formula, space group, system, method, remark, result, expt.
TaNbP2, Imm2, +1.6% biaxial strain in the (001) plane, DFT (PBE), -, strain-induced change in total energy 9.261 meV/atom; half-trace of the in-plane stress tensor (compression negative) 5.656 GPa, -
SnGeO2, P4/nmm, -0.75% biaxial strain in the (001) plane, rVV10, -, lowest ω_opt(Γ) (< 0 if imaginary) 33.33 cm^-1, -
Cd2ZnSeTe2, P3m1, +1.6% biaxial strain in the (10-10) plane, PET-OMAD-S (machine-learned potential), -, strain-induced change in total energy 3.379 meV/atom; half-trace of the in-plane stress tensor (compression negative) 1.111 GPa, -
CuPt-ordered AlGaAs2, "R3m, rhombohedral", -, GFN1-xTB (tight binding), -, cell volume per atom 22.8 Å^3/atom, -
HfBa2Si2O8, "P4bm, tetragonal", -, r²SCAN+rVV10, doubtful: it includes the strain energy of another functional's geometry, ΔE_f -3.44 eV per atom, -
TiHfO4, "P-42_1m, tetragonal", -0.5% uniaxial strain along [100], B3LYP, -, theoretical E_g 4.02 eV, "TiHfO4 (orthorhombic, Pbcn): optical gap 3.42 eV (film, annealed, indirect allowed transition, XPS Hf:Ti 0.38:0.62, optical absorption)"
GeSi3O8, P3, -0.8% uniaxial strain along [0001], DFT (PBEsol), -, cell volume per atom 16.2 Å^3/atom, -
AuCl, -, "sheet, +0.5% biaxial strain in its plane", DFT (PBE), -, conduction-band effective mass 2.60 m₀, -
Ni2PtFe, "P-6m2, hexagonal", -, LAK, -, DOS within ~0.2 eV of E_F 1.105 states/eV per atom; mean Fermi velocity ⟨v_F⟩ 3.029 10⁵ m/s; DOS spin polarization near E_F -73.18 %; maximum spin magnetic moment on a single atom 3.059 μ_B, -
AlScInN3, "P3m1, trigonal", -, DFT (PBEsol), -, cell volume per atom 13.4 Å^3/atom, -
Sn3Ge2, "P4/mbm, tetragonal", "+1% uniaxial strain along [110], other dimensions held", DFT (LDA), -, "DOS within ~0.2 eV of E_F 0.474 states/eV per atom; strain-induced change in total energy 0.607 meV/atom; uniaxial stress (+ tensile, − compressive) 0.856 GPa", -
mu-Co6Nb7, -, "+1% uniaxial strain along [0001], other dimensions held", DFT (PBE), -, DOS within ~0.4 eV of E_F 1.083 states/eV per atom, -
Ni4SiGe3, Pmn21, "+3% uniaxial strain along [001], other dimensions held", PET-OMat-S (machine-learned potential), -, "strain-induced change in total energy 6.050 meV/atom; uniaxial stress (+ tensile, − compressive) 4.695 GPa", -
wurtzite CuI, "P6_3mc, hexagonal", +1% uniaxial strain along [0001], DFT (PBE), -, unit cell dimension a 4.277 Å; cell parameter along the c axis 7.129 Å; volumetric mass density 5.600 g cm⁻³; average nearest-neighbour interatomic distance 2.637 Å; minimum distance from I to its nearest neighbors 2.637 Å; longest I–neighbour distance in the first coordination sphere 2.640 Å, "unstrained CuI (F-43m): density 5.62 g/cm³ (288 to 298 K); unstrained CuI (β (wurtzite), P63mc): a = 4.31 Å (high-temperature phase, stable 402-440 C, high-temperature X-ray diffraction)"
Ti2SrBaO6, "Pm, monoclinic", "+2.4% biaxial strain in the (001) plane, other dimensions held", DFT (r2SCAN), doubtful, hole effective mass m_h* harmonically averaged over directions 1.317 m₀, -
TaFeCa2O6, "P2_1/m, monoclinic", -, DFT (r2SCAN), -, maximum spin magnetic moment on a single atom 4.090 μ_B, -